Simulation summary

| Crystal | Symmetry | System | Functional | Remark | Result |
|---|---|---|---|---|---|
| cubic TaMn₄Zn | F4̄3m | neutral point defect Zn(Ta), supercell of 24 atoms | BLYP | doubtful | average DOS within approximately ±0.4 eV of the Fermi level 1.284 states/eV per atom; net spin magnetisation per cell 4.58 μB; largest local spin magnetic moment μ_spin 0.594 μB |
| YSO | Cmce | - | HISS+SOC | - | computed minimum vertical band gap 3.653 eV; hole effective mass (harmonic mean over directions) 0.550 m0 |
| lacunar spinel V₄GeSe₈(001) surface | - | slab thickness = 10.0 Å | r2SCAN | doubtful: it includes the strain energy of another functional's geometry | surface energy 0.24 J/m² |
| Pt2AuCu3Pd2 | Fmmm | - | PET-OMAD-S (machine-learned potential) | - | mean atomic volume 13.9 A^3/atom |
| rhombohedral Ti₂Fe₃Sb₂ | R3m | - | r2SCAN+rVV10 | - | computed bandgap 0.89 eV |
| TaNb2Mo3 | Amm2 | - | HSEsol | - | average DOS within approximately ±0.2 eV of the Fermi level 0.586 states/eV per atom |
| Ba2PtCuZn6 | R-3m | (11-20) surface, 9.9 Å film | PBEsol | - | average DOS within approximately ±0.2 eV of the Fermi level 0.493 states/eV per atom |
| monoclinic PdAu₄In(100) surface | C2/m | slab thickness = 13.0 Å | r2SCAN | - | WF 4.82 eV |
| monoclinic ZrVTe₄ | P2/m | atomically thin sheet, number of layers: 1 | r2SCAN+rVV10 | - | largest local spin magnetic moment μ_spin 1.813 μB |
| HfZrAsP | P-6m2 | Cl substituting for P, 1 in 8 | PBEsol | - | average DOS within approximately ±0.4 eV of the Fermi level 0.302 states/eV per atom |
| BaPdP | P213 | S substituting for P, 1 in 16 | HSE06 | - | substitution energy E_sub -0.68 eV |
| monoclinic Hf₂ZrSnSe₈ | P2/m | neutral point defect Sn(Hf) (site 2 of 2), 24-atom supercell, referenced to the pure elements | rVV10 | - | defect formation enthalpy ΔHf 3.34 eV |